Calculated properties

According to transition-state theory on r²SCAN+rVV10, a single Ir atom adsorbed on the Ag(111) surface at a biaxial tensile strain of 1.5% (remark: not checked against measurements; the saddle is unconfirmed; functionals disagree on its spin; only a scale, as the barrier is under 3 kT) has an adatom hop rate per path along the easy diffusion direction at 25 °C of 3.7e+11 s⁻¹, an adatom hop rate per path along the easy diffusion direction at 100 °C of 4.9e+11 s⁻¹, an adatom hop rate per path along the easy diffusion direction at 250 °C of 6.9e+11 s⁻¹ and an adatom hop rate per path along the easy diffusion direction at 400 °C of 8.4e+11 s⁻¹.
At the transition-state theory on PBEsol with r²SCAN+rVV10's prefactor level, a Mg adatom on Ta(110) (remark: the same calculation in r2SCAN+rVV10 missed its lab check on barriers; only a scale, as the barrier is under 3 kT) shows an adatom hop rate per path along the easy diffusion direction at 250 °C of 1.2e+11 s⁻¹ and an adatom hop rate per path along the easy diffusion direction at 400 °C of 2.1e+11 s⁻¹.